Simulation summary

HSE06 predicts that Cs2AgVTe4 (Fddd) has a computed minimum direct energy gap of 1.71 eV and a computed band gap in the presence of spin-orbit coupling of 1.37 eV.

r2SCAN0 gives Ba2Y2Si2O9 (P21/c) a computed minimum direct energy gap of 7.31 eV and a mass per unit volume of 4.76 g/cm^3.

r²SCAN gives orthorhombic BaCu₂GeS₂Se₂ (No. 40) a computed minimum direct energy gap of 1.20 eV.

r²SCAN predicts that CuP2O6 (C2/c) has a computed minimum direct energy gap of 1.89 eV.